{"compound": "Cl on S's site beside a vacancy of S across the layer in free-standing monolayer 2H-WS2", "method": "r2SCAN+rVV10", "remark": "not checked against measurements", "binding energy (positive if they attract) (between neutral defects) [eV]": 0.62}
{"compound": "vacancy of Se beside a vacancy of Se across the layer in free-standing monolayer 2H-WSe2", "method": "r2SCAN+rVV10", "remark": "not checked against measurements", "binding energy (positive if they attract) (between neutral defects) [eV]": 0.52}
{"compound": "Nb on Mo's site beside a vacancy of S in free-standing monolayer 2H-MoS2", "method": "DFT-HSE06", "remark": "not checked against measurements", "binding energy (positive if they attract) (between neutral defects) [eV]": 0.30}
{"compound": "RhSi", "space_group": "Pnma", "system": "Rh–Si vacancy pair", "method": "DFT-PBEsol", "remark": "not checked against measurements", "binding energy (positive if they attract) (Si vacancy and Rh vacancy) [eV]": 0.82}
{"compound": "Al3Ta", "space_group": "I4/mmm", "system": "Al-Ta divacancy, D022 structure", "method": "RPBE", "remark": "not checked against measurements", "binding energy (positive if they attract) (Al vacancy and Ta vacancy) [eV]": 0.08}
{"compound": "Al2Ca", "space_group": "Fd-3m", "system": "Ca on Al's site paired with one Al vacancy", "method": "RPBE", "remark": "not checked against measurements", "binding energy (positive if they attract) (Al vacancy and Ca on Al's site) [eV]": 0.27}
{"compound": "a vacancy of Se beside a vacancy of Se across the layer in free-standing monolayer 2H-MoSe2", "method": "r2SCAN+rVV10", "remark": "not checked against measurements", "binding energy (positive if they attract) (between neutral defects) [eV]": 0.38}
{"compound": "Al replacing B next to a vacant N site in a free-standing h-BN monolayer", "method": "rev-vdW-DF2", "remark": "not checked against measurements", "binding energy (positive if they attract) (between neutral defects) [eV]": 2.99}
{"compound": "Ir", "space_group": "Fm-3m", "system": "Ir vacancy pair", "method": "DFT-r2SCAN", "remark": "not checked against measurements", "binding energy (positive if they attract) (2 × Ir vacancy) [eV]": 0.01}
{"compound": "double S vacancy on adjacent sites, one on each face of the sheet, in unsupported monolayer 1T-HfS2", "method": "DFT-HSE06", "remark": "depends on the cell's size; not checked against measurements", "binding energy (positive if they attract) (between neutral defects) [eV]": -0.07}
{"compound": "HfAl", "space_group": "Cmcm", "system": "Hf-Al divacancy", "method": "DFT-PBEsol", "remark": "not checked against measurements", "binding energy (positive if they attract) (Al vacancy and Hf vacancy) [eV]": 0.58}
{"compound": "Sb on In's site beside a vacancy of Se in free-standing monolayer InSe", "method": "r2SCAN+rVV10", "remark": "not checked against measurements", "binding energy (positive if they attract) (between neutral defects) [eV]": 1.25}
{"compound": "AlOs", "space_group": "Pm-3m", "system": "Al vacancy defect", "method": "RPBE", "remark": "not checked against measurements; its lowest form is Os vacancy plus Os on Al's site; uses lower magnetic states in which it wasn't relaxed", "binding energy (positive if they attract) (Os vacancy and Os on Al's site) [eV]": 0.42}
{"compound": "ScSi", "space_group": "Cmcm", "system": "Sc–vacancy pair on the Si sublattice", "method": "DFT-PBEsol", "remark": "not checked against measurements", "binding energy (positive if they attract) (Si vacancy and Sc on Si's site) [eV]": 1.26}
{"compound": "Al2Pt", "space_group": "Fm-3m", "system": "Pt–vacancy pair on the Al sublattice", "method": "RPBE", "remark": "not checked against measurements; its lowest form is 2 × Al vacancy plus Pt interstitial", "binding energy (positive if they attract) (2 × Al vacancy and Pt interstitial) [eV]": 0.58}
{"compound": "TaSi2", "space_group": "P6222", "system": "Ta-Si divacancy", "method": "DFT-r2SCAN", "remark": "not checked against measurements", "binding energy (positive if they attract) (Si vacancy and Ta vacancy) [eV]": 0.07}
{"compound": "Ta substitution at Mo paired with a neighbouring H adatom, free-standing 2D 2H-MoTe2", "method": "rev-vdW-DF2", "remark": "the same atoms are lower as another defect; not checked against measurements", "binding energy (positive if they attract) (between neutral defects) [eV]": 1.11}
{"compound": "ReAl6", "space_group": "Cmcm", "system": "Al–vacancy pair on the Re sublattice", "method": "DFT-PBEsol", "remark": "not checked against measurements", "binding energy (positive if they attract) (Re vacancy and Al on Re's site) [eV]": 0.14}
{"compound": "AlLi", "space_group": "Fd-3m", "system": "Al vacancy defect", "method": "DFT-PBEsol", "remark": "not checked against measurements; its lowest form is Li vacancy plus Li on Al's site", "binding energy (positive if they attract) (Li vacancy and Li on Al's site) [eV]": -0.07}
{"compound": "ZrAl3", "space_group": "I4/mmm", "system": "Al–vacancy pair on the Zr sublattice, D0_23 structure", "method": "RPBE", "remark": "not checked against measurements", "binding energy (positive if they attract) (Zr vacancy and Al on Zr's site) [eV]": 0.09}
{"compound": "Al2Sc", "space_group": "Fd-3m", "system": "Al on Sc's site paired with one Sc vacancy", "method": "DFT-PBEsol", "remark": "not checked against measurements", "binding energy (positive if they attract) (Sc vacancy and Al on Sc's site) [eV]": -0.07}
{"compound": "LuAl3", "space_group": "Pm-3m", "system": "Lu–vacancy pair on the Al sublattice", "method": "DFT-PBEsol", "remark": "not checked against measurements", "binding energy (positive if they attract) (Al vacancy and Lu on Al's site) [eV]": 0.22}
{"compound": "NiSi2", "space_group": "Fm-3m", "system": "Ni–Si vacancy pair", "method": "DFT-PBEsol", "remark": "not checked against measurements; which defect holds an off-stoichiometry is unsure", "binding energy (positive if they attract) (2 × Si vacancy and Si on Ni's site) [eV]": 0.79}
{"compound": "vacancy of Se beside a vacancy of Se across the layer in free-standing monolayer SnSe (puckered)", "method": "r2SCAN+rVV10", "remark": "depends on the cell's size; not checked against measurements", "binding energy (positive if they attract) (between neutral defects) [eV]": 0.53}
{"compound": "LaAl2", "space_group": "Fd-3m", "system": "Al–La vacancy pair", "method": "DFT-PBEsol", "remark": "not checked against measurements", "binding energy (positive if they attract) (Al vacancy and La vacancy) [eV]": 0.23}
{"compound": "Ru", "space_group": "P6_3/mmc", "system": "Ru vacancy pair", "method": "DFT-r2SCAN", "remark": "not checked against measurements", "binding energy (positive if they attract) (2 × Ru vacancy) [eV]": 0.30}
{"compound": "Pt2Si", "space_group": "I4/mmm", "system": "Pt-Si divacancy", "method": "DFT-r2SCAN", "remark": "not checked against measurements", "binding energy (positive if they attract) (Si vacancy and Pt vacancy) [eV]": 0.01}
{"compound": "Ni2Si", "space_group": "Pnma", "system": "Ni–vacancy pair on the Si sublattice", "method": "DFT-PBEsol", "remark": "not checked against measurements", "binding energy (positive if they attract) (Si vacancy and Ni on Si's site) [eV]": -0.03}
{"compound": "Al3Pt2", "space_group": "P-3m1", "system": "Al–vacancy pair on the Pt sublattice", "method": "RPBE", "remark": "not checked against measurements", "binding energy (positive if they attract) (Pt vacancy and Al on Pt's site) [eV]": 0.16}